Computed values

According to r2SCAN+SOC, MnCo5 (P-62m) has a magnetic anisotropy constant of -0.79 MJ/m³ and a magnetic anisotropy energy of -0.055 meV per magnetic atom.